Computed values

formula & space group & system & method & remark & segregation energy per Pb atom from the bulk to the relaxed fracture surface (negative for an embrittler) [eV] & relative change in relaxed W_sep vs. the pure crystal [%] \\
\hline
iridium & Fm-3m & (111) cleavage with Pb replacing Ir atoms at the fracture plane, 3.91 Pb atoms/nm² (1 per 4 primitive surface cells), charge-neutral supercell, cleaved between atomic layers 2.22 Å apart & r2SCAN+rVV10 on r2SCAN geometries & the same calculation in r2SCAN missed its lab check & -3.30 & -35.1 \\